Calculated properties

According to r2SCAN+rVV10, ClCoSc (No. 164) has a computed band gap of the free-standing monolayer of 0.00 eV.